Calculated properties

SCAN+rVV10 gives Au2BaInSn (space group #119) an electronic DOS in a window of about ±0.2 eV centered on the Fermi energy of 0.412 states/eV per atom.
MS-PBEl gives C4HfSi2W (space group #156) an electronic DOS in a window of about ±0.2 eV centered on the Fermi energy of 0.312 states/eV per atom.
GAM gives Mo4NbTa (space group #164) an electronic DOS in a window of about ±0.2 eV centered on the Fermi energy of 0.508 states/eV per atom.
Measurements on FeRh (CsCl type, Pm-3m) find an ordered moment of 3.2 μB (for Fe, antiferromagnetic phase, neutron diffraction). PBEsol gives FeRh (space group #51) (remark: not the ground state) an electronic DOS in a window of about ±0.2 eV centered on the Fermi energy of 1.588 states/eV per atom, a degree of spin polarisation around EF of 37.98 % and a largest single-site spin moment (m_max) of 1.827 Bohr magnetons.
PBEsol gives GeSb2Se2Te2 (space group #166) (ε_biax = -2% in the (10-10) plane) an electronic DOS in a window of about ±0.2 eV centered on the Fermi energy of 0.177 states/eV per atom, an energy relative to the unstrained structure of 6.316 meV per atom and a ⟨σ∥⟩ (tension positive) of -1.696 GPa.
PBEsol predicts that CHf2N2V (space group #8) has an electronic DOS in a window of about ±0.2 eV centered on the Fermi energy of 0.693 states/eV per atom, a shear modulus (VRH average) of 120.7 GPa, an E_Hill of 311.5 GPa, an intraband plasma frequency ωp (isotropic average) of 2.598 eV, a bulk resistivity × MFP, directional mean of 14.62 10⁻¹⁶ Ω m² and a νH of 0.290.
HSE06 gives GeTaY (space group #129) an electronic DOS in a window of about ±0.2 eV centered on the Fermi energy of 0.807 states/eV per atom.
r2SCAN gives Mo2NiSi2 (space group #127) an electronic DOS in a window of about ±0.2 eV centered on the Fermi energy of 0.534 states/eV per atom.
N12 predicts that InNi4Sc (space group #216) has an electronic DOS in a window of about ±0.2 eV centered on the Fermi energy of 0.709 states/eV per atom.
r2SCAN+SOC predicts that Ag2MgS4Sb (space group #121) has an electronic DOS in a window of about ±0.2 eV centered on the Fermi energy of 0.377 states/eV per atom.
rVV10 gives SSnTe (space group #187) an electronic DOS in a window of about ±0.2 eV centered on the Fermi energy of 0.644 states/eV per atom.
PBEsol gives Ta2MoN3 (space group R32) (+1% uniaxial strain along [0001]) an electronic DOS in a window of about ±0.2 eV centered on the Fermi energy of 0.388 states/eV per atom, an energy relative to the unstrained structure of 2.209 meV per atom and an axial stress under uniaxial loading (tensile positive) of 6.892 GPa.